[HSE06 hybrid DFT] InAl3P4 (P-43m), Ru on In's site, an ordered alloy: emission FWHM at 300 K for electron capture in charge state +1 = 0.28 eV
[HSE06 hybrid DFT] AlIn3As4 (P-43m), Pd_In, alloy with ordered site occupancies: emission FWHM at 300 K for electron capture in charge state 0 = 0.22 eV
[DD-RSH-CAM] MgZnO2 (Pmc21), W on Mg's site, an ordered alloy: emission bandwidth at 300 K for hole capture by a center of charge +2 = 0.79 eV